crystal	space group	method	remark	energy relative to the composition-weighted average of PdTe₂ and HfTe₂ in their P-3m1 forms [meV/atom]
HfPd₂Te₆	#148	DFT (LDA)	doubtful: the cell and its end members may not have kept one structure	137.2